| Compound | Space group | Case | Theory | Result |
|---|---|---|---|---|
| PbSnSSe | P21/m | neutral S-on-Pb antisite, 32-atom cell, from the pure elements | GGA-PBEsol | defect formation energy 2.27 eV |
| monoclinic Nd1 S6 Y3 | P21/m | - | HSE | maximum spin magnetic moment on a single atom 2.847 Bohr magnetons |